| Compound | Symmetry | Case | Theory | Remark | Result |
|---|---|---|---|---|---|
| Pt3Ga2Al4 | P-3m1 | - | r²SCAN | - | atomic volume 17.2 Å^3/atom |
| Ho2RuPt | I4/mmm | - | r²SCAN | - | ΔE_f -0.89 eV/atom |
| Si(111) terminated with 1/3 ML each of CH3, F and H at +2% strain | - | - | VASP (HSE06) | - | IP 5.06 eV; electron affinity χ 4.03 eV |
| BaCdZnF6 | Cmc2_1 | - | r²SCAN | - | magnetic moment 0.00 μB/atom |
| K2Na3(N3)5 | C2/m | (001) surface | r2SCAN+rVV10 | - | surface energy σ 0.59 J/m2 |
| YPdPb | F-43m | (111) surface | r2SCAN+rVV10 | - | surface energy σ 1.27 J/m2 |
| TiN on nitride planes Al·Al·Al·Al·Al·Al·Al·Al·Al·Al·Ga·Ga·Ga·Ga on GaN at −1% strain, In in channel plane 3 | - | - | Our DFT code (PBE) | planes in order from the GaN | sheet carrier concentration 21.4 10¹²/cm²; mean value of the barrier height 1.76 eV; minimum nitride-plane buckling 0.59 Å; depth of the 2DEG 5.89 Å; subband spacing 1.04 eV |
| Ga-doped Si with a doping level of 10^18 cm⁻³ and a growth temperature of 1000 °C | - | - | VASP (PBEsol) | an upper limit | compensating charge density (log10 of the value in cm⁻³) 12 |
| Zn2NI | Pnma | - | r2SCAN+rVV10 | - | ΔE_f -0.36 eV/atom |
| γ-CuI | F-43m | interstitial H | r2SCAN, against HSE06's band edges | - | depth of the donor charge transition level from the CBM 2.59 eV; interstitial hydrogen acceptor energy E_A − E_V 1.12 eV; depth of the deepest CTL from the closest band edge 1.12 eV |
| Al12Ga24N36 doped with calcium | - | - | VASP (PBE+U) | - | E_t − E_v 0.8774 eV; peak temperature in the DLTS spectrum 385 K; E_PL 2.53 eV; radiative electron capture coefficient 0.167 10⁻¹³ cm³/s |
| BN: monolayer hexagonal BN with 1 Al and 4 C added, and 1 B removed, structure c3703b | - | - | r²SCAN | - | relative energy (starting structure = 0) -1.41 eV |
| 4H-SiC | P63mc | B on Si's site | a hydrogen-like model (on r2SCAN's band mass) | a hydrogen-like estimate | acceptor ionisation energy (E_A − E_V) 0.16 eV; depth of the deepest CTL from the closest band edge 0.16 eV |
| AlB2-type ytterbium diboride (10-11) | - | - | GGA-PBE | - | workfunction 2.95 eV |
| BaWS4 (100) | I-4 | - | r2SCAN+rVV10 | - | ionisation potential from a semi-local functional 6.39 eV; CBM depth below vacuum (semi-local functional) 4.48 eV |
| B2SeS | R-3m | - | r2SCAN+D4 | - | magnetic moment 0.00 μB/atom |